Simulation summary

Task: estimate the ωB97X-D3(BJ) result for the saddle point for the gas-phase GeH<sub>4</sub> + AlI<sub>3</sub> → GeH<sub>3</sub>I + AlHI<sub>2</sub> ligand-exchange reaction (on the singlet potential energy surface).
Answer: length of the developing aluminum–hydrogen bond 1.64 Å and Mayer's bond order for the nascent aluminum-hydrogen bond 0.55